Simulation summary

Within r²SCAN, interstitial Ir in a-C:H (36 at.% H) (q = 0, mean over supercells) (remark: the glass is a bond-switching model; charge or spin leaves the guest in some cells) is found to have a Q_Bader(Ir) at the initial minimum of the migration path of 0.38 e, an initial-state total magnetic moment for migration of 1 μ_B, a distance from Ir to its nearest atom at the start of migration of 1.79 Å and a glass strain energy at the initial minimum of the migration path of 2.26 eV.